First-principles data

beta-GaS by a photodiode's simulation (drift-diffusion, with HSE06's gap and AMSET on r²SCAN's bands) => bandwidth-efficiency product 0.00 GHz, quantum efficiency at 530 nm 0.00 %
Ba8CuZnGa2N8 (space group C2/m, No. 12) by optB86b-vdW => density 5.59 g/cm³, energy above competing phases 42 meV/atom, states at Fermi level 0.22 per eV per atom
Zn3BeS4 (space group P-4m2, No. 115), temperature: 300 by r2SCAN => lattice thermal conductivity in its best direction at 300 K by the Boltzmann equation in r2SCAN 21.67 W/(m K), mean lattice thermal conductivity with one isotope of each element at 300 K by the Boltzmann equation in r2SCAN 21.31 W/(m K), share of the heat-carrying phonons' scattering that is by four-phonon collisions at 300 K by the Boltzmann equation in r2SCAN 9.0 %, free path beyond which half of the heat is carried at 300 K by the Boltzmann equation in r2SCAN 234.6 nm, lattice thermal conductivity along a at 300 K by the Boltzmann equation in r2SCAN 21.67 W/(m K), lattice thermal conductivity along b at 300 K by the Boltzmann equation in r2SCAN 21.67 W/(m K)
ZnCl2 (space group Ibam, No. 72), (010)-oriented surface by r²SCAN+rVV10 => surface energy 0.11 J/m2
MgPdO3 (space group P-31c, No. 163), (0001)-oriented surface by r²SCAN+rVV10 => surface energy 0.88 J/m2
MgZr2N3 (space group Cmmm) by r2SCAN => bulk modulus 234 GPa
Sc2AsTe (space group P63/mmc) by phonons alone in r²SCAN, at 300 K => mean free path of electrons at 300 K in r2SCAN 7.6 nm
1T-NbS2 (space group P-3m1) by r2SCAN => width of the hyperbolic range of photon energy 0.00 eV, chroma C* 20, lightness L* 68, redness a* 4, yellowness b* 20, least plasma energy over polarisations 2.72 eV
ScV2MoC3H (space group R3m, No. 160) by r2SCAN => energy of formation -0.51 eV/atom
rock-salt BeO by r²SCAN+U => energy of formation -2.55 eV/atom; vs experimental value: BeO (P63mc): formation enthalpy = -610.9 kJ/mol (298 K)
Ga2TeSe (space group R3m, No. 160) by r2SCAN => electronic permittivity by r2SCAN 7.96
YMnFe4 (space group F-43m, No. 216) by PBEsol => phonon-limited resistivity at 300 K along the best direction 34.22 μΩ cm, mean spin polarisation of a current that phonons alone scatter 4 %, size of the mean spin polarisation of a current that phonons alone scatter 4 %, largest spin polarisation along any direction of a current that phonons alone scatter 4 %